Calculated properties

r2SCAN on HSE06 geometries gives B on Si's site next to C on Si's site in beta-Si3N4 (space group P63/m) (charge +1, spin 1, about Cs symmetry, nucleus: N with 3 Si at 1.73 to 1.75 Å, 2.79 Å from the atom with the most spin, mean of 2 alike) (remark: in a test radical the isotropic part was over 25% off the all-electron value) an isotropic ¹⁴N hyperfine coupling a of 3.14 MHz and an axial ¹⁴N hyperfine coupling b (A∥ = a + 2b) of 1.87 MHz.
DD-PBE0 on HSE06 geometries gives the aluminum-hydrogen pair (Al_Si–Hᵢ) in sinoite (disilicon dinitride oxide) (charge -1, spin 1/2, about C1 symmetry, nucleus: N with 2 Si at 1.68 Å and 1 Al at 1.84 Å, 2.46 Å from the atom with the most spin) (remark: this charge is never the stable one) an isotropic ¹⁴N hyperfine coupling a of 9.05 MHz, an axial ¹⁴N hyperfine coupling b (A∥ = a + 2b) of 2.67 MHz and a net spin on the atom (in its Voronoi cell) of 0.044 electrons.
DD-PBE0 on HSE06 geometries gives substitutional manganese on the gallium site (Mn_Ga) in GaN (gallium nitride) (charge -1, spin 5/2, about C3v symmetry, nucleus: N with 4 Ga at 1.95 to 1.96 Å, 3.23 Å from the atom with the most spin) an isotropic ¹⁴N hyperfine coupling a of 0.61 MHz, an axial ¹⁴N hyperfine coupling b (A∥ = a + 2b) of 0.19 MHz, a quadrupole coupling eQVzz/h of ¹⁴N of 0.06 MHz and a net spin on the atom (in its Voronoi cell) of 0.009 electrons.
DD-PBE0 on HSE06 geometries gives Al on N's site in wurtzite AlN (space group P63mc) (charge +3, spin 1/2, about C1 symmetry, nucleus: N with 4 Al at 1.87 to 1.92 Å, 2.8 Å from the atom with the most spin) (remark: this charge is never the stable one) an isotropic ¹⁴N hyperfine coupling a of 21.0 MHz, an axial ¹⁴N hyperfine coupling b (A∥ = a + 2b) of 2.87 MHz, a quadrupole coupling eQVzz/h of ¹⁴N of 0.37 MHz and a net spin on the atom (in its Voronoi cell) of 0.059 electrons.